Calculations on a surface O atom (bonded to H and Zn, and to Si of the adsorbate; donating an H bond to O; 0.8 Å below the adsorbate-free surface's top heavy atom; one of 2 alike) beside intact adsorbed Si2Cl6 on amorphous InGaZnO4 with 6.9 OH per nm² (coverage 0.86 per nm²) with r2SCAN+rVV10 (remark: one small patch, and a learned potential made the glass; the surface is metastable, as it has a lower form; at best metastable, as a reacted form is lower; a bond of the surface opens) yield a d_O-H of 0.98 Å, a d_O-Zn of 1.96 Å, a length of the O-Si bond to the adsorbed species of 1.75 Å and a H···O distance as donor D in D–H···O of 1.87 Å.

Calculations on Zn_{i} in 3C-silicon carbide [F-43m] (defect charge of +2) with PBEsol (partly with r2SCAN force constants) + T-matrix (remark: not checked against measurements; the defect's scattering is probably a little low; a weak resonance can come from the cell's size) yield a phonon-scattering resonance frequency f_res of 5.0 THz.

Calculations on Pt_{Si} in alpha-quartz silica with DFT-r2SCAN yield a d_min(Pt–O), q = +2 of 1.82 Å, a Δr(Pt) from the lattice site, q = +2 of 0.18 Å, a d_min(Pt–O), q = 0 of 1.93 Å, a Δr(Pt) from the lattice site, q = 0 of 0.06 Å, a d_min(Pt–O), q = -1 of 1.95 Å and a Δr(Pt) from the lattice site, q = -1 of 0.11 Å.

Calculations on the reaction Ru(EtCp)(dmpd) → C14H19Ru* + H* (by C-H scission; Ru(EtCp)(dmpd) = (2,4-dimethylpentadienyl)(ethylcyclopentadienyl)ruthenium) at a full inhibitor layer of trimethoxy(propyl)silane (bound by Si(nPr)(OMe)3 → SiC6H15O3* + ½ H2; 1.9 per nm²), less one molecule per cell, on Ru(0001) (clean surface) (supercell area of 1.57 nm²) with r2SCAN+rVV10 yield a transition-state C–H distance (reacting atoms) of 1.48 Å, a transition-state H–Ru distance (reacting atoms) of 1.70 Å and a transition-state C–Ru distance (reacting atoms) of 2.14 Å.

With DFT-r2SCAN, we obtain for an O atom (bonded to 3 In; 3.89 Å from the defect) at an O vacancy holding one H (charge -1; as H on metal; the missing O was bonded to 1 Ga and 2 Zn; nearest metals Zn at 1.6 Å, Ga at 1.6 Å, Zn at 2.2 Å, Zn at 2.6 Å and In at 3.3 Å) in amorphous multicomponent oxide with In, Ga and Zn cations in a mole ratio of 2:1:1 (remark: not checked against measurements; a learned potential made the glass; the structure isn't a minimum in HSE06; it may ionize in a larger cell; metals trap two of the electrons, and in HSE06 such forms are almost never as stable as charge +1; without the cell's charged background, about 0.2 eV higher per unit of positive charge; with the core hole its sign may differ) an O 1s XPS binding energy shift (initial-state approximation) referenced to the mean of all O sites in the defect-free film of -0.54 eV and a defect-induced initial-state shift in the O 1s binding energy of the same atom of -0.02 eV.

Calculations on the reaction Si-O + HCl → Si-Cl + H-O of one molecule with one Si-O bond in organosilicate glass (SiCOH) with CH2 as a quarter of its bridges (modelled as Si32C16O48H32) (at one 1.62 Å bond picked as typical, with the attacked Si bonded to 4 O, and the leaving O to 2 Si at an angle of 144° to the bond, at the transition state) with r2SCAN+rVV10 (remark: the glass is a bond-switching model; the attacked bond doesn't fully break) yield a wavenumber of the imaginary mode with the remaining glass immobilised of 72 1/cm, a distance between the attacked Si and the leaving O of 1.96 Å, an internuclear distance r between the attacked silicon and the chlorine of the attacking molecule of 2.25 Å, a d(Cl_molecule–H_transferred) of 2.39 Å and a separation between the departing oxygen and the hydrogen being transferred of 0.98 Å.

Calculations on gaseous POF3 (10 Pa in 100 Pa of N2) with unimolecular rate theory on ωB97M-V//PBE0-D3(BJ) (remark: this method missed its lab check on main-group rates; the fastest channel needs a change of spin, so may be far slower) yield a log₁₀ k_uni,tot (s⁻¹), upper bound for one-step decomposition at T = 100 °C of -57.2, a log₁₀ k_uni,tot (s⁻¹), upper bound for one-step decomposition at T = 200 °C of -41.8, a log₁₀ k_uni,tot (s⁻¹), upper bound for one-step decomposition at T = 300 °C of -31.9 and a log₁₀ k_uni,tot (s⁻¹), upper bound for one-step decomposition at T = 400 °C of -25.0.

Calculations on interstitial O in alpha-Al2O3 [R-3c] (net spin 1 μB at charge +1 and 0 μB at charge 0) with HISS yield a ΔQ (+1/0) of 3.81 amu^½ Å and a peak atomic displacement for the +1/0 charge-state pair of 0.51 Å.